According to PET-OMat-S (machine-learned potential), C54 titanium digermanide (space group Fddd) ((001)-plane biaxial strain: -1.5%) has a strain-induced change in total energy of 4.594 meV per atom and an average in-plane stress (σ_xx + σ_yy)/2 (tensile > 0) of -3.091 GPa.